Simulation summary

We ran HSE03 on the (11-20) surface of VSnO2 [R-3m] (6.1 Å film) (remark: doubtful: this k-mesh is coarse for a metal) and found that its electron work function is 4.14 eV.
When ZnNbSc2 (110) [P4/mmm, No. 123] (8.7 Å slab) is calculated with DFT (PBEsol), the electron work function is 3.81 eV.
When the (11-20) surface of ZrNbCGe [P-3m1] (4.9 Å film) is calculated with DFT (PBEsol), the electron work function is 3.48 eV.
We ran WC on Zr2HfC3 (10-10) [P-3m1, No. 164] (8.5 Å slab) and found that its electron work function is 3.38 eV.
When Nb2ScB6 (10-10) [P6/mmm, No. 191] (13.9 Å slab) is calculated with DFT (PBEsol), the electron work function is 4.92 eV.
When the (11-20) surface of BaRh2Zn [R3m] (4.4 Å film) is calculated with r²SCAN+SOC (remark: doubtful), the electron work function is 3.70 eV.
When Ni3Mn (100) [I4/mmm, No. 139] (5.2 Å slab) is calculated with DFT (r2SCAN) (remark: not the ground state), the electron work function is 4.67 eV.
When WRb2F4Cl2 (010) [C2/m, No. 12] (12.3 Å slab) is calculated with optPBE-vdW, the electron work function is 2.96 eV.
When the (001) surface of Mg8Bi [I4/mmm] (8.9 Å film) is calculated with r²SCAN+D3(BJ), the electron work function is 3.74 eV.
When the (110) surface of ZrTi2Mn [P4/mmm] (4.2 Å film) is calculated with DFT (r2SCAN), the electron work function is 3.90 eV.
We ran DFT (r2SCAN) on WC-type ruthenium monoboride (11-20) (7.1 Å slab) and found that its electron work function is 4.27 eV.
When the (11-20) surface of Sc4Ru2PdGa [R-3m] (11.4 Å film) is calculated with WC, the electron work function is 3.37 eV.
When In4Ag5 (010) [P-1, No. 2] (9.1 Å slab) is calculated with hybrid DFT (HSE06), the electron work function is 4.19 eV.
We ran DFT (PBEsol) on In2Ba3Ge4 (001) [C2/m, No. 12] (17.4 Å slab) and found that its electron work function is 3.59 eV.
When Rh3Ir2 (010) [P21/m, No. 11] (7.6 Å slab) is calculated with HISS+SOC, the electron work function is 5.43 eV.
When Cl replacing O (Cl(O)) (1-fold site) in a sheet of CuSO4 (cupric sulfate) (1 out of 16) is calculated with DFT (r2SCAN) (remark: not the ground state; doubtful), the electron work function is 6.23 eV.
We ran SCAN+rVV10 on GaAgAu2Ba (100) [I-4m2, No. 119] (8.9 Å slab) and found that its electron work function is 3.56 eV.
When the (110) surface of PtPS [P213] (8.2 Å film) is calculated with DFT (r2SCAN), the electron work function is 5.31 eV.
We ran hybrid DFT (HSE06) on a (110) film of ZrPd2In (about 7 Å thick, with Pb for the outermost In) (remark: doubtful) and found that its electron work function is 4.07 eV.
We ran DFT (r2SCAN) on CoRu3WSi5 (110) [P4mm, No. 99] (4.1 Å slab) and found that its electron work function is 4.84 eV.
When CrAgSrTe3 (010) [P21/m, No. 11] (8.4 Å slab) is calculated with optB88-vdW, the electron work function is 4.39 eV.
When PtZr2Ge (010) [P21/m, No. 11] (5.9 Å slab) is calculated with MS0, the electron work function is 3.61 eV.
We ran AM05 on Pd2RuSc3 (110) [P4/mmm, No. 123] (9.1 Å slab) and found that its electron work function is 3.39 eV.
When BiRuO4 (001) [P21/c, No. 14] (3.7 Å slab) is calculated with hybrid DFT (HSE06), the electron work function is 5.34 eV.